Calculated properties

| Formula | Space group | Case | Functional | Number of surviving In vacancies | Number of surviving P vacancies | Number of displaced atoms remaining (interstitial, off-site or antisite) | N$_{repl}$ (same-species replacements) | Final distance of the primary recoil atom from its original lattice site [Å] |
|---|---|---|---|---|---|---|---|---|
| InP | F-43m | recoiling P atom, bonded to 4 In, 144-atom cell at 0 K, kicked along [0.17 -1 0.01], 48° from pointing at a bonded neighbour, on a line that passes 1.7 Å from the In atom 4.6 Å ahead, one trajectory after a recoil of 15.7 eV | r2SCAN molecular dynamics | 0.00 | 1 | 3 | 0.00 | 4.1 |